Simulation summary

a free-standing (001) film of 8 cation layers cut from monoclinic (P21/c) HfO2, bare / one-shot HSE06 on r2SCAN+rVV10 orbitals and geometries (remark: not checked against measurements; the k-mesh can miss a band edge) / EA (bulk band edge, mean of both faces) 2.74 eV
a free-standing (111) film of 3 cation layers cut from monoclinic (P21/c) Hf0.5Zr0.5O2, Hf and Zr in alternate planes, with 4 H2O taken up on each face per 49 Å² cell / one-shot HSE06 on r2SCAN+rVV10 orbitals and geometries (remark: not checked against measurements; sensitive to the arrangement of H; the k-mesh can miss a band edge) / χ (from bulk CBM, face with higher E_vac) 1.67 eV / electron affinity measured from the bulk EC to the lower of the two surface vacuum levels 1.56 eV
a free-standing (111) film of 5 cation layers cut from polar orthorhombic (Pca21) ZrO2, polar axis c, with 1 × (O replaced by 2 Cl) on each face per 46 Å² cell / r2SCAN+rVV10 (remark: not checked against measurements; it may have no barrier to the lower form; only metastable; the k-mesh can miss a band edge) / electron affinity from the bulk CBM at the positive polar surface 2.89 eV / electron affinity from the bulk CBM at the negative polar surface 4.49 eV
free-standing brookite TiO2(001) slab with 4 cation layers, Miller indices referred to a 9.2 × 5.4 × 5.1 Å cell, clean surface / HSE06 on r2SCAN+rVV10 geometries (remark: not checked against measurements; the k-mesh can miss a band edge) / EA (bulk band edge, mean of both faces) 4.29 eV